Compound, Theory, Minimum adatom–Rh distance at the TS of the lowest-barrier hop [Å], hTS of the easiest hop (zero at the clean surface's outermost atom) [Å], net Bader charge at the saddle point of the lowest-energy hopping path [e], Unsigned Hirshfeld spin moment of the adatom in the transition state for the easiest hop [Bohr magnetons]
"isolated Al_ad on Rh(111) (biaxial tension, ε = 1.5%)", DFT-PBEsol, 2.33, 1.82, 1.15, 0.00